When a Fe<sub>Al</sub> center in D0c Pt<sub>3</sub>Al (site fraction 1/8) is calculated with DFT-PBEsol (remark: doubtful), the net magnetic moment of the simulation cell (spin only) is 4.74 μB. When a Pb<sub>Sb</sub> center (6-fold site) in LaSb<sub>5</sub>O<sub>12</sub> [R-3m, #166] (site fraction 1/10) is calculated with DFT-r2SCAN, the net magnetic moment of the simulation cell (spin only) is 1 μB and the largest on-site spin moment is 0.077 μB. We ran DFT-r2SCAN on Bi substituting for Se in AgIn2PSe2 [I-4m2] (1 in 10) and found that its net magnetic moment of the simulation cell (spin only) is 1 μB and its largest on-site spin moment is 0.297 μB. When a Cd<sub>In</sub> center in InGaSeTe [P6<sub>3</sub>mc, #186] (site fraction 1/8) is calculated with r²SCAN+D3(BJ) (remark: doubtful: the moment doesn't fit the electron count, so bands are partly filled on this k-mesh), the net magnetic moment of the simulation cell (spin only) is 0.556 μB and the largest on-site spin moment is 0.034 μB. We ran r²SCAN+D3(BJ) on an Ag<sub>Ga</sub> center in wolframite-type gallium tantalate [P2/c, #13] (site fraction 1/4) and found that its net magnetic moment of the simulation cell (spin only) is 2 μB and its largest on-site spin moment is 0.825 μB. When a Ti<sub>Nb</sub> center in SrAlNbO<sub>5</sub> [C2/c, #15] (site fraction 1/4) is calculated with PBEsol+U, the net magnetic moment of the simulation cell (spin only) is 0.998 μB and the largest on-site spin moment is 0.178 μB. We ran vdW-DF-cx on a B<sub>O</sub> center in magnesium peroxide [Pa-3, #205] (with 12.5% boron) and found that its net magnetic moment of the simulation cell (spin only) is 1 μB and its largest on-site spin moment is 0.408 μB. We ran rVV10 on a Te<sub>I</sub> center in NbSe<sub>2</sub>IBr [P-1, #2] (site fraction 1/6) and found that its net magnetic moment of the simulation cell (spin only) is 1 μB and its largest on-site spin moment is 0.274 μB. We ran DFT-r2SCAN on a neutral Li interstitial in monazite-type CaSeO4 [P21/c] (24-atom cell) and found that its net magnetic moment of the simulation cell (spin only) is 1 μB and its largest on-site spin moment is 0.310 μB. We ran DFT-HSE06 on a neutral V<sub>Sr</sub> center (site 2 of 3) in Sr<sub>3</sub>CaFe<sub>4</sub>O<sub>12</sub> [P4/mmm, #123] (40-atom supercell) (remark: doubtful) and found that its net magnetic moment of the simulation cell (spin only) is 30 μB. When a neutral I<sub>i</sub> center in AgTlI<sub>2</sub> [I4/mcm, #140] (32-atom supercell) is calculated with vdW-DF-C09, the net magnetic moment of the simulation cell (spin only) is 1 μB and the largest on-site spin moment is 0.337 μB. We ran rVV10 on a neutral V<sub>Ag</sub> center (site 2 of 2) in LiAg<sub>2</sub>BiCl<sub>6</sub> [R3, #146] (30-atom supercell) (remark: doubtful: the moment doesn't fit the electron count, so bands are partly filled on this k-mesh) and found that its net magnetic moment of the simulation cell (spin only) is 0.693 μB and its largest on-site spin moment is 0.113 μB.